Simulation summary

HSE06 hybrid DFT gives neutral interstitial He (He<sub>i</sub>) in N2 P1 Zr4 (Cmcm, #63) (28-atom supercell, elemental reference states) (remark: doubtful: it includes the strain energy of another functional's geometry) a ΔE<sub>f</sub> of 2.90 eV. r2SCAN meta-GGA predicts that neutral interstitial Cu (Cu<sub>i</sub>) in Ni3 O6 Pt1 (R3, #146) (40-atom supercell, elemental reference states) (remark: doubtful) has a ΔE<sub>f</sub> of 1.95 eV.